| formula | symmetry | system | method | remark | result |
|---|---|---|---|---|---|
| SiCl2CH2CHCH2 adsorbed on Si-terminated IrSi(011) (axes b < a < c) | - | - | rev-vdW-DF2 | this method missed its lab check; some starts fell apart, so it may be short-lived | reaction energy of formation from gaseous CH₄, SiH₄, HCl and H₂ -1.07 eV |
| thiophene adsorbed on bare C54-TiSi2(001) | - | molecular adsorption, coverage 0.64 nm⁻² | rev-vdW-DF2 | not checked against measurements; the thin slab distorts; the surface is metastable, as it has a lower form | adsorption energy (negative if bound) -1.74 eV |
| elementary step RuOF* → RuO* + F* on B-covered Ru(0001) with 23.6 preadsorbed B atoms per nm² | - | 1.02 nm² surface supercell | rev-vdW-DF2 | this method missed its lab check on clean surfaces' barriers; a pose with a barely broken bond is lower; an adsorbed state may be short-lived; the layer has a lower arrangement that the search missed; the surface itself rearranges; the search may have missed a lower arrangement of the layer; only an estimate, as no saddle converged | Ea from the adsorbed reactant 0.07 eV |
| SiC | P6₃mc | Ti substituting for Si at the C-core basal-plane 90° Shockley partial, 4H polytype, Burgers vector 1/3⟨1-100⟩, line along ⟨11-20⟩, glide plane (0001), core structure: glide set, with the single-period reconstruction, one defect per 12.3 Å of line | dielectric-dependent r2SCAN hybrid on r2SCAN geometries | the same calculation in r2SCAN missed its lab check in Si | segregation energy to the dislocation for charge state 0, sign chosen so that positive means attraction 1.10 eV |
| gaseous Hf(SMe)4 | - | name: tetrakis(methanethiolato)hafnium | binary-encounter-Bethe (BEB) theory on Hartree-Fock orbitals with an ωB97M-V threshold | not checked against measurements; Hartree-Fock's electronic state may differ from DFT's | total ionisation cross section σ_ion for 10 eV electrons 0.527 Å²; total ionisation cross section σ_ion for 12 eV electrons 2.51 Å²; total ionisation cross section σ_ion for 15 eV electrons 6.47 Å²; total ionisation cross section σ_ion for 20 eV electrons 13.3 Å²; total ionisation cross section σ_ion for 30 eV electrons 22.5 Å²; total ionisation cross section σ_ion for 50 eV electrons 29.3 Å² |
| a-InGaZnO (In:Ga:Zn = 1:3:2) | - | O atom (bonded to 2 Ga and 1 Zn; 3.03 Å from the defect) at interstitial H (charge +1; as a hydroxyl; nearest metals Ga at 2.5 Å, In at 2.6 Å, Zn at 2.7 Å, Ga at 2.9 Å and Ga at 3.3 Å) | HSE06 on r2SCAN geometries | such values missed their lab check; a learned potential made the glass | NQCC C_Q for ¹⁷O 4.72 MHz |
| reaction Co(CO)₂(NO)(OH₂)(g) → Co(CO)(NO)(OH₂)(g) + CO(g) | - | - | ωB97M-V//ωB97X-D3(BJ) | not checked against measurements; spin-contaminated | bond dissociation energy D_0 1.00 eV |
| bare buckled-dimer Ge(100), p(2×2) cell, following bromine adsorption to 1.6 × 10¹⁴ cm⁻² | - | reaction Br(g) → Br(surface), surface unit cell of 1.28 nm² | RPBE//r2SCAN+rVV10 | r2SCAN+rVV10 missed its lab check on metals | average reaction energy from zero to this coverage -2.67 eV |
| Sc(N(CH3)2)3 adsorbed on Al/Sc-terminated Al3Sc(111) | - | - | detailed balance with unit sticking on rev-vdW-DF2 | this method missed its lab check on binding energies | log10 of the desorption rate constant in s⁻¹ at 200 °C -8.5; log10 of the desorption rate constant in s⁻¹ at 300 °C -3.6; log10 of the desorption rate constant in s⁻¹ at 400 °C -0.1 |
| α-cristobalite SiO2(101) with 4.9 single silanols per nm² | - | reaction O-H* + Y(MeCp)3 → O-Y(MeCp)2* + MeCpH (first ligand exchange), 1.63 nm² cell | rev-vdW-DF2//r2SCAN+rVV10 | not checked against measurements | reactant adsorption energy (negative if bound) -1.19 eV; ΔE_rxn from the separated reactants to the separated products -0.75 eV; overall reaction energy at the best site found, separated reactants to separated products -1.07 eV; energy change from separated reactants to products still adsorbed on the surface -1.48 eV; desorption energy of the gaseous product 0.73 eV |
| dimerized Si(100) (2×1) precovered with one H per dimer atom and loaded with an additional 0.8 HCl per nm² | - | recoil ejection of H from the surface, H atom 0.49 Å below the topmost atom, with 1 H-Si bond to the surface, 3.693 eV recoil along the outward surface normal, 1.18 nm² cell, 0 K, single trajectory | r2SCAN molecular dynamics | - | magnetization integrated over the atomic spheres of the H at 2.14 fs 0.00 μ_B; magnetization integrated over the atomic spheres of the H at 4.95 fs 0.00 μ_B; magnetization integrated over the atomic spheres of the H at 9.2 fs 0.32 μ_B; magnetization integrated over the atomic spheres of the H at 15.28 fs 0.36 μ_B |
| bare Ru(0001) against SiOCH (modelled by methylated amorphous SiO₂ with 2.8 Si-CH₃ and 1.4 OH per nm²) | - | initial uptake of (2,4-dimethylpentadienyl)(ethylcyclopentadienyl)ruthenium after the inhibitor trimethoxy(propyl)silane (100 Pa; a layer with a one-molecule gap in each cell wherever it stays), at 10 Pa precursor | transition-state theory on optB88-vdW//r2SCAN+rVV10 (no better than guessing on published processes) | r2SCAN+rVV10 missed its lab check on sticking probabilities; first steps on ideal surfaces, not a film's selectivity; one patch of a glass that a learned potential made; the slab may have a lower form; this approach missed its lab check on selectivity; uptake on SiOCH may be too low | log10 of the uptake rate ratio of Ru(0001) to SiOCH at 250 °C 7.7; log10 of the uptake rate ratio of Ru(0001) to SiOCH at 350 °C 6.8 |